Computed values

- NdTaO₄ (space group P2₁/c, No. 14): r2SCAN meta-GGA conduction-band effective mass 1.40 m_e